Calculated properties

tetragonal TaPd2Cu in #139, neutral Pd vacancy (VPd), 32 atoms per supercell; r2SCAN; mean radial shift ⟨Δr⟩ of the defect's first neighbours (negative if inward): -0.041 Å; largest atomic shift in the host crystal: 0.056 Å
trigonal Au4AgCu2Sn5 in #156, neutral Cu vacancy (VCu) (next to 3 Ag, 2 Au and 3 Sn), 36 atoms per supercell; r2SCAN; mean radial shift ⟨Δr⟩ of the defect's first neighbours (negative if inward): -0.104 Å; largest atomic shift in the host crystal: 0.159 Å
monoclinic Ag10In3SnSb2 in #6, neutral Sb vacancy (VSb) (next to 5 Ag, 2 In and 2 Sn), 32 atoms per supercell; r2SCAN; mean radial shift ⟨Δr⟩ of the defect's first neighbours (negative if inward): -0.118 Å; largest atomic shift in the host crystal: 0.209 Å
tetragonal MgY3Pd4 in #123, neutral Pd on the Mg site (PdMg), 32 atoms per supercell; r2SCAN; mean radial shift ⟨Δr⟩ of the defect's first neighbours (negative if inward): 0.091 Å; largest atomic shift in the host crystal: 0.156 Å
ScInN2 in Pmmm, neutral In vacancy (site 1 of 2), 24-atom cell; r2SCAN; mean radial shift ⟨Δr⟩ of the defect's first neighbours (negative if inward): 0.125 Å; largest atomic shift in the host crystal: 0.155 Å
triclinic Cd5ZnS2Te4 in #1, neutral S vacancy (VS) (next to 4 Cd), 24 atoms per supercell; HSE06; mean radial shift ⟨Δr⟩ of the defect's first neighbours (negative if inward): -0.151 Å; largest atomic shift in the host crystal: 0.880 Å
hexagonal Sc4InGeC2 in #187, neutral Ge on the C site (GeC), 32 atoms per supercell; r2SCAN; mean radial shift ⟨Δr⟩ of the defect's first neighbours (negative if inward): 0.201 Å; largest atomic shift in the host crystal: 0.244 Å
tetragonal TiFe3Al2 in #123, neutral Al on the Ti site (AlTi), 24 atoms per supercell; PBEsol; mean radial shift ⟨Δr⟩ of the defect's first neighbours (negative if inward): 0.005 Å; largest atomic shift in the host crystal: 0.006 Å
monoclinic Zn2SnSi2O8 in #12, neutral Si vacancy (VSi), 26 atoms per supercell; r2SCAN; mean radial shift ⟨Δr⟩ of the defect's first neighbours (negative if inward): 0.257 Å; largest atomic shift in the host crystal: 0.361 Å
trigonal ordered Cd0.875Hg0.125S in #156, neutral Cd vacancy (VCd) (site 4 of 7), 48 atoms per supercell; r2SCAN; mean radial shift ⟨Δr⟩ of the defect's first neighbours (negative if inward): -0.075 Å; largest atomic shift in the host crystal: 0.122 Å
Ca2MgRuO6 in C2/m, neutral Ru vacancy, 40-atom cell; r2SCAN; mean radial shift ⟨Δr⟩ of the defect's first neighbours (negative if inward): 0.108 Å; largest atomic shift in the host crystal: 0.455 Å
Ga6AlAs7 in R3, neutral Ga vacancy (site 2 of 2), 42-atom cell; r2SCAN; mean radial shift ⟨Δr⟩ of the defect's first neighbours (negative if inward): -0.219 Å; largest atomic shift in the host crystal: 0.225 Å
HfZrCGe in P-6m2, neutral Ge vacancy (next to 6 Zr), 32-atom cell; r2SCAN; mean radial shift ⟨Δr⟩ of the defect's first neighbours (negative if inward): -0.028 Å; largest atomic shift in the host crystal: 0.089 Å
monoclinic Ta3WS7Se in #8, neutral Ta vacancy (VTa) (site 3 of 3), 36 atoms per supercell; r2SCAN+rVV10; mean radial shift ⟨Δr⟩ of the defect's first neighbours (negative if inward): 0.010 Å; largest atomic shift in the host crystal: 0.071 Å
K2FeCuC6N6 in P-1, neutral N vacancy (site 3 of 3), 32-atom cell; PBEsol; mean radial shift ⟨Δr⟩ of the defect's first neighbours (negative if inward): 0.107 Å; largest atomic shift in the host crystal: 0.703 Å
TiIrGe in Pnma, neutral Ti-on-Ge antisite, 24-atom cell; r2SCAN; mean radial shift ⟨Δr⟩ of the defect's first neighbours (negative if inward): 0.043 Å; largest atomic shift in the host crystal: 0.298 Å